First-principles data

With v2-sregTM, we obtain for Au3 Nb1 Zn2 (P4/mmm, No. 123) a near-Fermi-level density of states (DOS, window half-width ≈ 0.4 eV) of 0.435 states/eV per atom.